First-principles data

zinc-blende CdSe (F-43m), at 6 GPa
functional: HSE06
calculated smallest direct gap: 1.466 eV
measured: CdSe (sphalerite, F-43m) at ambient pressure: band gap = 1.7 eV (300 K, direct)